Sc4Co4Ge7 (space group I4/mmm) by DFT-r2SCAN => calculated band gap 0.00 eV
Mo₂TeSe₃ (space group #156) by r²SCAN+rVV10 => density 7.06 g/cm³, energy above competing phases 21 meV/atom, cohesive energy 4.39 eV/atom
CuGaSeS (space group #24) by AFQMC on cohesion (against r²SCAN) => correction by AFQMC to the cohesive energy 0.05 eV per atom
orthorhombic MnAl₆ by PBEsol+DMFT at 600 K with a fixed double counting, paramagnetic => paramagnet's gap by DMFT 0.0 eV, mass enhancement by DMFT 1.25, electronic heat capacity coefficient γ by DMFT, per formula unit 5.8 mJ/(mol K²), instantaneous local moment by DMFT 1.918 μB, lasting local moment by DMFT 0.28 μB; vs observed: band gap = 0 eV (metallic, no gap)
FeZn (space group P4/mmm) by PBEsol+DMFT at 600 K with a fixed double counting, paramagnetic => paramagnet's gap by DMFT 0.0 eV, largest instantaneous local moment along one axis by DMFT 2.35 μB, lasting local moment by DMFT 1.92 μB
SnPO₃F (space group #14) by G0W0 with spin-orbit coupling => calculated band gap 6.05 eV
beta-B2O3 (space group Cmc21) by derived from G0W0@HSE06 => widening of HSE06's gap by G0W0 1.85 eV
Sr3RuO6 (space group P21/c), (11-1) surface by DFT-r2SCAN => surface energy 0.86 J/m²